Calculated properties

- AuAg4 (I4/m): DFT-PBEsol single-crystal elastic constant C33 156.2 GPa, single-crystal elastic constant C44 51.94 GPa, VRH Poisson's ratio 0.373, longitudinal sound velocity vl (polycrystalline) 3.771 km/s, transverse sound velocity vt of the polycrystalline aggregate 1.698 km/s, Debye temperature from elastic constants 223.0 K
- La2RhPdB2N2 (P-4m2): DFT-HSE06 single-crystal elastic constant C33 301.3 GPa, single-crystal elastic constant C44 72.19 GPa, VRH Poisson's ratio 0.295, longitudinal sound velocity vl (polycrystalline) 5.820 km/s, transverse sound velocity vt of the polycrystalline aggregate 3.138 km/s, Debye temperature from elastic constants 432.1 K
- LaHAt2 (R3m): HSE06+D3 single-crystal elastic constant C33 18.14 GPa, single-crystal elastic constant C44 3.60 GPa, VRH Poisson's ratio 0.243
- MoOCl4 (I4): optB88-vdW single-crystal elastic constant C33 58.93 GPa, single-crystal elastic constant C44 12.72 GPa, VRH Poisson's ratio 0.232
- Sn2PtTe6 (P-3m1): r2SCAN+rVV10 single-crystal elastic constant C33 28.59 GPa, single-crystal elastic constant C44 8.29 GPa, VRH Poisson's ratio 0.323
- WRu4Ag3 (I4/mmm): DFT-r2SCAN single-crystal elastic constant C33 249.5 GPa, single-crystal elastic constant C44 113.3 GPa, VRH Poisson's ratio 0.327, longitudinal sound velocity vl (polycrystalline) 5.014 km/s, transverse sound velocity vt of the polycrystalline aggregate 2.542 km/s, Debye temperature from elastic constants 343.2 K
- Sc2FeAl4Ga2 (I4/mmm), at the lattice parameters of Sc2FeAl4Si2: DFT-PBEsol single-crystal elastic constant C33 212.8 GPa, single-crystal elastic constant C44 33.89 GPa, VRH Poisson's ratio 0.292, longitudinal sound velocity vl (polycrystalline) 6.411 km/s, transverse sound velocity vt of the polycrystalline aggregate 3.474 km/s, Debye temperature from elastic constants 455.3 K
- BaCaTe2 (P4/mmm), at the lattice parameters of BaSrTe2: DFT (LDA) single-crystal elastic constant C33 73.06 GPa, single-crystal elastic constant C44 13.85 GPa, VRH Poisson's ratio 0.236, longitudinal sound velocity vl (polycrystalline) 3.457 km/s, transverse sound velocity vt of the polycrystalline aggregate 2.032 km/s, Debye temperature from elastic constants 199.5 K
- LiCd2InTe4 (I-42m): DFT-PBEsol single-crystal elastic constant C33 43.91 GPa, single-crystal elastic constant C44 16.69 GPa, VRH Poisson's ratio 0.335, longitudinal sound velocity vl (polycrystalline) 3.010 km/s, transverse sound velocity vt of the polycrystalline aggregate 1.498 km/s, Debye temperature from elastic constants 155.5 K
- Rh2In2Sn (P-3m1): DFT-HSE06 single-crystal elastic constant C33 225.7 GPa, single-crystal elastic constant C44 57.53 GPa, VRH Poisson's ratio 0.320, longitudinal sound velocity vl (polycrystalline) 4.684 km/s, transverse sound velocity vt of the polycrystalline aggregate 2.412 km/s, Debye temperature from elastic constants 301.4 K
- NiGe2SeTe2 (I4/mmm): DFT-PBEsol (remark: not the ground state; doubtful) single-crystal elastic constant C33 188.0 GPa, single-crystal elastic constant C44 23.38 GPa, VRH Poisson's ratio 0.255, longitudinal sound velocity vl (polycrystalline) 4.121 km/s, transverse sound velocity vt of the polycrystalline aggregate 2.364 km/s, Debye temperature from elastic constants 280.4 K
- AlB2-type yttrium diboride (P6/mmm): DFT-PBEsol single-crystal elastic constant C33 350.8 GPa, single-crystal elastic constant C44 171.7 GPa, VRH Poisson's ratio 0.145, longitudinal sound velocity vl (polycrystalline) 8.663 km/s, transverse sound velocity vt of the polycrystalline aggregate 5.584 km/s, Debye temperature from elastic constants 801.0 K
- Ti4TaC5 (I4/m), at the lattice parameters of Zr4TaC5: DFT-r2SCAN single-crystal elastic constant C33 197.6 GPa, single-crystal elastic constant C44 161.0 GPa, VRH Poisson's ratio 0.121, longitudinal sound velocity vl (polycrystalline) 6.728 km/s, transverse sound velocity vt of the polycrystalline aggregate 4.419 km/s, Debye temperature from elastic constants 619.2 K
- Cd2RhAl3 (R-3m), at 10 GPa: DFT-HSE06 single-crystal elastic constant C33 297.4 GPa, single-crystal elastic constant C44 71.38 GPa, VRH Poisson's ratio 0.302, longitudinal sound velocity vl (polycrystalline) 5.721 km/s, transverse sound velocity vt of the polycrystalline aggregate 3.048 km/s, Debye temperature from elastic constants 404.4 K
- Cd3HgS2Se2 (R3m): DFT-PBEsol single-crystal elastic constant C33 88.58 GPa, single-crystal elastic constant C44 13.49 GPa, VRH Poisson's ratio 0.370, longitudinal sound velocity vl (polycrystalline) 3.620 km/s, transverse sound velocity vt of the polycrystalline aggregate 1.642 km/s, Debye temperature from elastic constants 184.5 K
- InPd6Te (P4/mmm): DFT-r2SCAN single-crystal elastic constant C33 194.3 GPa, single-crystal elastic constant C44 51.56 GPa, VRH Poisson's ratio 0.369, longitudinal sound velocity vl (polycrystalline) 4.353 km/s, transverse sound velocity vt of the polycrystalline aggregate 1.981 km/s, Debye temperature from elastic constants 262.2 K
- Ti4GaC2O (P-6m2): DFT-PBEsol single-crystal elastic constant C33 355.3 GPa, single-crystal elastic constant C44 124.0 GPa, VRH Poisson's ratio 0.207, longitudinal sound velocity vl (polycrystalline) 8.237 km/s, transverse sound velocity vt of the polycrystalline aggregate 5.008 km/s, Debye temperature from elastic constants 729.5 K
- CdAl2Te4 (P-42m), at the lattice parameters of ZnAl2Te4: DFT-PBEsol single-crystal elastic constant C33 55.65 GPa, single-crystal elastic constant C44 22.64 GPa, VRH Poisson's ratio 0.322, longitudinal sound velocity vl (polycrystalline) 3.575 km/s, transverse sound velocity vt of the polycrystalline aggregate 1.832 km/s, Debye temperature from elastic constants 197.0 K
- Pt2In3 (P-3m1): DFT-HSE06 single-crystal elastic constant C33 241.9 GPa, single-crystal elastic constant C44 49.13 GPa, VRH Poisson's ratio 0.331, longitudinal sound velocity vl (polycrystalline) 3.976 km/s, transverse sound velocity vt of the polycrystalline aggregate 1.999 km/s, Debye temperature from elastic constants 245.5 K
- Ta3Ge (I-4): DFT-r2SCAN single-crystal elastic constant C33 373.5 GPa, single-crystal elastic constant C44 67.73 GPa, VRH Poisson's ratio 0.333, longitudinal sound velocity vl (polycrystalline) 4.628 km/s, transverse sound velocity vt of the polycrystalline aggregate 2.314 km/s, Debye temperature from elastic constants 299.0 K
- Sc4ZrAu (P4/mmm): DFT-PBEsol single-crystal elastic constant C33 94.25 GPa, single-crystal elastic constant C44 49.78 GPa, VRH Poisson's ratio 0.299, longitudinal sound velocity vl (polycrystalline) 4.359 km/s, transverse sound velocity vt of the polycrystalline aggregate 2.332 km/s, Debye temperature from elastic constants 276.8 K
- LuAsO3 (R3m): DFT (LDA) single-crystal elastic constant C33 75.31 GPa, single-crystal elastic constant C44 21.77 GPa, VRH Poisson's ratio 0.364, longitudinal sound velocity vl (polycrystalline) 4.358 km/s, transverse sound velocity vt of the polycrystalline aggregate 2.014 km/s, Debye temperature from elastic constants 269.9 K
- PtRhNiAl3 (P4mm): DFT-PBEsol single-crystal elastic constant C33 222.5 GPa, single-crystal elastic constant C44 108.3 GPa, VRH Poisson's ratio 0.352, longitudinal sound velocity vl (polycrystalline) 5.499 km/s, transverse sound velocity vt of the polycrystalline aggregate 2.628 km/s, Debye temperature from elastic constants 373.4 K
- Ag6Pd (R-3): DFT-PBEsol single-crystal elastic constant C33 205.5 GPa, single-crystal elastic constant C44 32.94 GPa, VRH Poisson's ratio 0.364, longitudinal sound velocity vl (polycrystalline) 4.063 km/s, transverse sound velocity vt of the polycrystalline aggregate 1.880 km/s, Debye temperature from elastic constants 248.7 K
- LaW2SiGeC (P4mm): DFT-r2SCAN single-crystal elastic constant C33 285.8 GPa, single-crystal elastic constant C44 94.30 GPa, VRH Poisson's ratio 0.234, longitudinal sound velocity vl (polycrystalline) 5.702 km/s, transverse sound velocity vt of the polycrystalline aggregate 3.359 km/s, Debye temperature from elastic constants 433.8 K
- La3Rh2NiSn3 (P-62m): DFT-PBEsol single-crystal elastic constant C33 159.8 GPa, single-crystal elastic constant C44 53.20 GPa, VRH Poisson's ratio 0.310, longitudinal sound velocity vl (polycrystalline) 4.269 km/s, transverse sound velocity vt of the polycrystalline aggregate 2.239 km/s, Debye temperature from elastic constants 266.5 K
- RbRhS2 (R-3m): WC single-crystal elastic constant C33 92.72 GPa, single-crystal elastic constant C44 38.63 GPa, VRH Poisson's ratio 0.275, longitudinal sound velocity vl (polycrystalline) 4.944 km/s, transverse sound velocity vt of the polycrystalline aggregate 2.753 km/s, Debye temperature from elastic constants 333.0 K
- Sn2CdS3 (I4/mmm): DFT (LDA) single-crystal elastic constant C33 147.9 GPa, single-crystal elastic constant C44 15.14 GPa, VRH Poisson's ratio 0.299, longitudinal sound velocity vl (polycrystalline) 4.262 km/s, transverse sound velocity vt of the polycrystalline aggregate 2.280 km/s, Debye temperature from elastic constants 270.4 K
- Li2V2SeTe3 (P3m1), at a pressure of 4 GPa: DFT-r2SCAN single-crystal elastic constant C33 111.5 GPa, single-crystal elastic constant C44 44.43 GPa, VRH Poisson's ratio 0.241, longitudinal sound velocity vl (polycrystalline) 4.599 km/s, transverse sound velocity vt of the polycrystalline aggregate 2.688 km/s, Debye temperature from elastic constants 330.9 K
- COTe (R3m): HSE06+D3 single-crystal elastic constant C33 22.39 GPa, single-crystal elastic constant C44 1.66 GPa, VRH Poisson's ratio 0.233
- Zr2VAl3 (R-3m), FM state: DFT-PBEsol single-crystal elastic constant C33 245.0 GPa, single-crystal elastic constant C44 89.78 GPa, maximum site-projected spin moment 0.000 μ_B, VRH Poisson's ratio 0.228, longitudinal sound velocity vl (polycrystalline) 6.902 km/s, transverse sound velocity vt of the polycrystalline aggregate 4.096 km/s
- Sc4C3P (R-3m): DFT-PBEsol single-crystal elastic constant C33 186.3 GPa, single-crystal elastic constant C44 80.74 GPa, VRH Poisson's ratio 0.291, longitudinal sound velocity vl (polycrystalline) 7.782 km/s, transverse sound velocity vt of the polycrystalline aggregate 4.223 km/s, Debye temperature from elastic constants 585.4 K